Simulation summary

According to r2SCAN meta-GGA, Al6N2P3As (No. 156) ((0001) plane strained biaxially by +1%) has an average volume per atom of 17.4 Å^3/atom.
According to r2SCAN meta-GGA, PtCuZn4 (C2/m) has an average volume per atom of 13.6 Å^3/atom.
At the MACE-MPA-0 (machine-learned potential) level, IrCr2SbO8 (No. 65) shows an average volume per atom of 11.0 Å^3/atom.
At the HSE06 hybrid DFT level, CaNiGe2 (Cmcm) shows an average volume per atom of 18.2 Å^3/atom.